First-principles data

Ag2Al2TeS3 in C2, #5 was studied in AMSET without the carriers' screening of phonons (r2SCAN's bands fitted to HSE06's, with spin-orbit coupling), where its electron mobility at 900 K (AMSET) equals 44 cm²/Vs, its peak n-type thermoelectric power factor S²σ at 900 K from AMSET equals 5.5 μW/(cm K²), its S (AMSET, ne = 10¹⁹ cm⁻³, T = 900 K) equals -260 uV/K, its maximum n-type thermoelectric figure of merit at 900 K for an assumed κL equals 0.37, its electron drift mobility along the second-best axis at T = 900 K from AMSET equals 43 cm²/Vs and its intrinsic electron–polar-phonon scattering rate at 900 K equals 142.7 per ps.

Within AMSET without the carriers' screening of phonons (r2SCAN's bands fitted to HSE06's, with spin-orbit coupling), Tl2GeSe3 in P-1, #2 is found to have an electron mobility at 900 K (AMSET) of 3 cm²/Vs, a peak n-type thermoelectric power factor S²σ at 900 K from AMSET of 5.4 μW/(cm K²), a S (AMSET, ne = 10¹⁹ cm⁻³, T = 900 K) of -492 uV/K, a maximum n-type thermoelectric figure of merit at 900 K for an assumed κL of 0.43, an electron drift mobility along the second-best axis at T = 900 K from AMSET of 3 cm²/Vs and an intrinsic electron–polar-phonon scattering rate at 900 K of 649.6 per ps.

Within AMSET without the carriers' screening of phonons (r2SCAN's bands fitted to HSE06's, with spin-orbit coupling), TlLaF4 in P4/mmm, #123 is found to have an electron mobility at 900 K (AMSET) of 2 cm²/Vs, a peak n-type thermoelectric power factor S²σ at 900 K from AMSET of 2.5 μW/(cm K²), a S (AMSET, ne = 10¹⁹ cm⁻³, T = 900 K) of -450 uV/K, a maximum n-type thermoelectric figure of merit at 900 K for an assumed κL of 0.19, an electron drift mobility along the second-best axis at T = 900 K from AMSET of 2 cm²/Vs and an intrinsic electron–polar-phonon scattering rate at 900 K of 1328.2 per ps.

Ga2TeSe2 in I4_1md, #109 (temperature: 900, bands: hse06, carriers: electrons, doping: 19) was studied in AMSET without the carriers' screening of phonons (r2SCAN's bands fitted to HSE06's, with spin-orbit coupling), where its electron mobility at 900 K (AMSET) equals 17 cm²/Vs, its electron drift mobility along the second-best axis at T = 900 K from AMSET equals 17 cm²/Vs, its Fröhlich scattering fraction for electrons in the impurity-free crystal at 900 K equals 96 %, its intrinsic electron–polar-phonon scattering rate at 900 K equals 184.0 per ps, its AMSET-calculated mobility at 900 K for an electron concentration of 10¹⁹ cm⁻³ equals 15 cm²/Vs and its σ (AMSET, ne = 10¹⁹ cm⁻³, T = 900 K) equals 25 S/cm.